Computed values

Formula & System & Method & Remark & Result \\
\hline
layered hexagonal GaN alloyed with Mg and Si (8.33% and 8.33% of the cation sublattice, respectively), flat layers imposed & clamped to the wurtzite phase's (0001) plane at +2% biaxial strain, one quasi-random Ga40Mg4Si4N48 cell & DFT (LDA) & not checked against measurements & lattice constant a 3.209 Å; lattice constant c 4.738 Å \\
Y-doped layered hexagonal AlN (8.33% of cation sites, layers held flat) & clamped to the wurtzite phase's (0001) plane at -1% biaxial strain, one quasi-random Al44Y4N48 cell & DFT-r2SCAN & not checked against measurements & lattice constant a 3.138 Å; lattice constant c 4.612 Å \\
rock-salt Al$_{0.67}$Sc$_{0.33}$N co-doped with 8.33 at.% Zn and 8.33 at.% Si (cation basis) & stress-free, one quasi-random Al24Sc16Si4Zn4N48 cell & r²SCAN+rVV10 & not checked against measurements & lattice constant a 4.224 Å \\
polar orthorhombic (Pca21) Hf$_{0.5}$Zr$_{0.5}$O$_2$ with Ba on 6.25% of the cation sites and W on 6.25% of the cation sites & stress-free, one quasi-random Hf14Zr14Ba2W2O64 cell & DFT-r2SCAN & not checked against measurements & lattice constant a 5.345 Å; lattice constant b 5.113 Å; lattice constant c 5.139 Å \\
cubic zinc-blende Al$_{0.67}$Sc$_{0.33}$N with 8.33% of the cations substituted by Ca and 8.33% by Ti & stress-free, one quasi-random Al24Sc16Ti4Ca4N48 cell & DFT-PBEsol & not checked against measurements & lattice constant a 4.616 Å \\
rock-salt Al$_{0.67}$Sc$_{0.33}$N co-doped with 2.08 at.% Mg and 2.08 at.% Si (cation basis) & stress-free, one quasi-random Al30Sc16SiMgN48 cell & DFT-PBEsol & not checked against measurements & lattice constant a 4.213 Å \\
rock salt Al0.67Sc0.33N with As on 2.08% of the anion sites & stress-free, one quasi-random Al32Sc16N47As cell & DFT-r2SCAN & not checked against measurements & lattice constant a 4.252 Å \\
zinc blende ZnO with Ca on 41.7% of the cation sites & stress-free, one quasi-random Zn28Ca20O48 cell & r²SCAN+rVV10 & not checked against measurements & lattice constant a 4.785 Å \\